{"formula": "Ta₃B₄", "sg": "Immm, No. 71", "xc": "r2SCAN", "DOS at EF with SOC [per eV per atom]": 0.24, "spin-orbit-corrected cohesive energy E_coh [eV per atom]": 7.58}
{"formula": "TiW₂Ir₉", "sg": "P4/mmm, No. 123", "xc": "r2SCAN", "DOS at EF with SOC [per eV per atom]": 0.38, "spin-orbit-corrected cohesive energy E_coh [eV per atom]": 6.94}
{"formula": "V₆Mo₅Sb", "sg": "Immm, No. 71", "xc": "r2SCAN", "DOS at EF with SOC [per eV per atom]": 0.60}
{"formula": "HfRhPt₂", "sg": "P4/mmm, No. 123", "xc": "r2SCAN", "DOS at EF with SOC [per eV per atom]": 0.72, "spin-orbit-corrected cohesive energy E_coh [eV per atom]": 6.46}
{"formula": "Sr₂Au₃Al₄Ge", "sg": "P-4m2, No. 115", "xc": "r2SCAN", "DOS at EF with SOC [per eV per atom]": 0.40}
{"formula": "Pt2TaAl", "sg": "P4/mmm", "xc": "r2SCAN", "DOS at EF with SOC [per eV per atom]": 0.57, "spin-orbit-corrected cohesive energy E_coh [eV per atom]": 6.17}
{"formula": "HfIn", "sg": "P2/m", "xc": "r2SCAN", "DOS at EF with SOC [per eV per atom]": 0.73}
{"formula": "WMo₅", "sg": "C2/m, No. 12", "xc": "r2SCAN", "DOS at EF with SOC [per eV per atom]": 0.51}
{"formula": "TaNb2VTe8", "sg": "R3m", "xc": "r2SCAN+rVV10", "DOS at EF with SOC [per eV per atom]": 0.45}
{"formula": "Ag4SbTe", "sg": "P4/mmm", "xc": "r2SCAN", "DOS at EF with SOC [per eV per atom]": 0.20}
{"formula": "Y₂TaPd₉", "sg": "P4/mmm, No. 123", "xc": "r2SCAN", "DOS at EF with SOC [per eV per atom]": 0.13}
{"formula": "filled skutterudite UPt₄Ge₁₂", "xc": "r2SCAN", "DOS at EF with SOC [per eV per atom]": 0.43}
{"formula": "Gd₅Bi₃", "sg": "Pnma, No. 62", "xc": "r2SCAN+rVV10", "DOS at EF with SOC [per eV per atom]": 0.34}
{"formula": "Sc₂RhIr", "sg": "P4/mmm, No. 123", "xc": "r2SCAN", "DOS at EF with SOC [per eV per atom]": 0.24, "spin-orbit-corrected cohesive energy E_coh [eV per atom]": 6.01}
{"formula": "Hf10C9", "sg": "C2/c", "xc": "r2SCAN", "DOS at EF with SOC [per eV per atom]": 0.20, "spin-orbit-corrected cohesive energy E_coh [eV per atom]": 7.84}
{"formula": "NbWIr₆", "sg": "P-6m2, No. 187", "xc": "r2SCAN", "DOS at EF with SOC [per eV per atom]": 0.43, "spin-orbit-corrected cohesive energy E_coh [eV per atom]": 7.06}
{"formula": "Na6HgF12", "sg": "R-3", "xc": "r2SCAN", "DOS at EF with SOC [per eV per atom]": 0.49}
{"formula": "ScNiRhSn", "sg": "F-43m, No. 216", "xc": "r2SCAN", "DOS at EF with SOC [per eV per atom]": 0.50}
{"formula": "RbCuPuTe₂Se", "sg": "P2₁/m, No. 11", "xc": "r2SCAN+rVV10", "DOS at EF with SOC [per eV per atom]": 0.44}
{"formula": "BaAu₅In", "sg": "I-4m2, No. 119", "xc": "r2SCAN", "DOS at EF with SOC [per eV per atom]": 0.24}
{"formula": "Ba₂CaMg₃Sn₄", "sg": "P-4m2, No. 115", "xc": "r2SCAN", "DOS at EF with SOC [per eV per atom]": 0.32}
{"formula": "Sc5Ir4Ga", "sg": "P4/mmm", "xc": "r2SCAN", "DOS at EF with SOC [per eV per atom]": 0.31}
{"formula": "Ba3Pa2PuN6", "sg": "C2/m", "xc": "r2SCAN", "DOS at EF with SOC [per eV per atom]": 0.36}
{"formula": "Sc₆RuSn₂", "sg": "P-62m, No. 189", "xc": "r2SCAN", "DOS at EF with SOC [per eV per atom]": 0.46}
{"formula": "IrSnAs", "sg": "P2₁/c, No. 14", "xc": "r2SCAN", "DOS at EF with SOC [per eV per atom]": 0.41}
{"formula": "Ag2AuZn5", "sg": "I4/mmm", "xc": "r2SCAN", "DOS at EF with SOC [per eV per atom]": 0.23}
{"formula": "Hf3IrN", "sg": "Cmcm", "xc": "r2SCAN", "DOS at EF with SOC [per eV per atom]": 0.36, "spin-orbit-corrected cohesive energy E_coh [eV per atom]": 7.16}
{"formula": "Pa₂IrS₆", "sg": "P2₁/c, No. 14", "xc": "r2SCAN", "DOS at EF with SOC [per eV per atom]": 0.67}
{"formula": "Ca₂InBi₅", "sg": "Cmmm, No. 65", "xc": "r2SCAN+rVV10", "DOS at EF with SOC [per eV per atom]": 0.59}
{"formula": "V₂AuAl", "sg": "P4/mmm, No. 123", "xc": "r2SCAN", "DOS at EF with SOC [per eV per atom]": 0.38}
{"formula": "NiPd₂Pt₃", "sg": "C2/c, No. 15", "xc": "r2SCAN", "DOS at EF with SOC [per eV per atom]": 1.12}
{"formula": "MnAgAu₆", "sg": "Amm2, No. 38", "xc": "r2SCAN", "DOS at EF with SOC [per eV per atom]": 0.34}